DFT results

- aqueous oxidation of the Si-H bond of Si(CH3)3-H (a cluster model of hydrogen-rich SiC or SiCO) by HO2⁻, extra explicit H2O: 3, etchant: 1 mol/L, reaction type: multistep oxidation: LC-ωPBE-D3(BJ)/SMD//B3LYP-D4 (remark: this method missed its lab check; the change with temperature is unreliable) log10 of the pseudo-first-order Eyring rate constant per bond in s⁻¹ at 80 °C and 1 mol/L etchant -8.5
- aqueous Ti(OH)3-OTi(OH)3 + OH⁻ reaction (Ti–O cleavage, TiO2 cluster model), hydrolysis reaction, 4 additional explicit waters, etchant concentration 1 mol/L: ωB97M-V/C-PCM//B3LYP-D4 (remark: this method missed its lab check; the change with temperature is unreliable; the metal has fewer neighbors than in many solids, so may react far more easily than its film; the metal may hold too few waters; ωB97M-V's barriers on metals are below measured ones; forms with a further bridge, which can be much lower, were left out) log10 of the pseudo-first-order Eyring rate constant per bond in s⁻¹ at 80 °C and 1 mol/L etchant 7.3